Calculated properties

With HSE06 hybrid DFT, we obtain for SrCaBeN2 (P4/mmm) a theoretical band gap Eg of 1.7 eV.